First-principles data

We ran DFT (LDA) on SrIr3Ga2 (P6/mmm, No. 191) (remark: doubtful) and found that its near-Fermi-level density of states (DOS, window half-width ≈ 0.2 eV) is 0.512 states/eV per atom.